DFT results

Formula, Symmetry, Case, Method, Remark, Work function [eV]
IrCoCuAl(110) surface, No. 216, 6.2 Å film, r2SCAN, -, 4.88
IrRhZnSi(110) surface, No. 216, 10.4 Å film, LDA, -, 4.99
CaPt₂In(101̄0) surface, No. 194, 7.9 Å film, r2SCAN, -, 3.61
Ca₃Ga₂Ge₂(010) surface, No. 71, 11.1 Å film, HSE06, -, 3.58
HfAu2Al, P63/mmc, "(10-10) surface, 3.8 Å film", WC, -, 3.94
TaNb₂W₂Si₁₀(010) surface, No. 69, 8.0 Å film, rMGGAC, -, 4.36
YAuSi(101̄0) surface, No. 189, 12.0 Å film, r2SCAN+rVV10+SOC, -, 2.98
FeCo₄, -, "thin film exposing the (0001) face, about 8 Å thick ({111} on the underlying cubic axes), with Pt for the outermost Co", rev-vdW-DF2+SOC, -, 5.07
La₂Cu₂GeSn(112̄0) surface, No. 187, 8.8 Å film, PBEsol, -, 3.63
CaMgAgGa, F-43m, "(110) surface, 7.3 Å film", r2SCAN, -, 3.54
Pd2NiF8, C2/m, "(100) surface, 13.4 Å film", SOGGA, "not the ground state; doubtful: the run may have ended in a false, metastable or unconverged electronic or spin state", 6.72
Co₅Si(110) surface, No. 123, 3.6 Å film, HSE06, "doubtful: the cells may be in different spin or electronic states, so their differences needn't come from the stated change", 4.29
LaSc2Al3, P4/mmm, "(110) surface, 9.8 Å film", HSE06, -, 3.11
Mg₄La₂AuAg(110) surface, No. 38, 4.0 Å film, WC, -, 1.89
La₂CuSn₆(010) surface, No. 38, 6.7 Å film, HISS, -, 4.11
Ca₂PtAu(010) surface, No. 38, 5.8 Å film, PBEsol, -, 3.14
Si2Te, -, "neutral Si-on-Te antisite in a sheet, 24-atom cell", WC, doubtful, 3.86
Nb₂IrSi₂(100) surface, No. 127, 6.1 Å film, PBEsol, -, 4.50
La₂AgIn₃(112̄0) surface, No. 156, 9.8 Å film, r2SCAN, -, 3.67
MgAuAg₃(110) surface, No. 63, 7.9 Å film, r2SCAN, "doubtful: the k-mesh, or the interpolation on it, may be too coarse", 4.05
Ba₃LaO₄(010) surface, No. 12, 9.4 Å film, BEEF-vdW, -, 2.64
PtAgBi₂(112̄0) surface, No. 164, 8.9 Å film, r2SCAN+SOC, -, 4.35
IrCo₅Al₆(010) surface, No. 65, 12.1 Å film, PBEsol, -, 4.95
Sc₃Ru₂NiSn₃(101̄0) surface, No. 189, 6.4 Å film, r2SCAN, -, 3.82